Simulation summary

1. Ga2SnS [I-42d]: DFT-HSE06 formation energy from the elements -0.27 eV atom⁻¹
2. Al3PSb2 [I-4m2], +1% biaxial strain in the (110) plane, other dimensions held: DFT-HSE06 calculated band gap 1.44 eV
3. monoclinic TaGa [P2_1/m]: rMS-RPBEl electronic density of states near the Fermi level (within about 0.4 eV) 0.262 states/eV per atom
4. orthorhombic WMoRuPt [Pmmm]: DFT (LDA) (remark: without LO-TO splitting) highest phonon wavenumber at q = 0 (without LO–TO splitting) 212 cm⁻¹
5. monoclinic MgCdSnSeS2 [Cm]: DFT-PBEsol isotropic aggregate V_P 4.608 km/s, S-wave velocity of the polycrystalline material 2.440 km/s, Debye temperature from elastic wave velocities 292.9 K
6. hexagonal KS [P6_3/mmc]: DFT-HSE06 (remark: without LO-TO splitting) highest phonon wavenumber at q = 0 (without LO–TO splitting) 474 cm⁻¹
7. hexagonal WMo3Se8 [P-6m2], +1.5% uniaxial deformation along [11-20]: PET-OMAD-S+D3(BJ) (machine-learned potential) V/N 18.9 Å³/atom
8. tetragonal Mg2PbZnSe4 [I-42m]: DFT-PBEsol K_0 45 GPa
9. InGa3BAs5 [R3m]: DFT-PBEsol formation energy from the elements -0.07 eV atom⁻¹
10. tetragonal TaNbMo6 [P4/mmm], -1% equibiaxial strain in (100): DFT-PBEsol electronic density of states near the Fermi level (within about 0.2 eV) 0.472 states/eV per atom, strain energy per atom 4.138 meV/atom, average in-plane stress (tensile positive) -4.359 GPa
11. rhombohedral PbTi2SnO6 [R3m]: MACE-MPA-0+D3(BJ) (machine-learned potential) V/N 12.7 Å³/atom
12. monoclinic La4Se3OAt4 [Cm]: r2SCAN+D3(BJ) effective mass of electrons 1.57 mₑ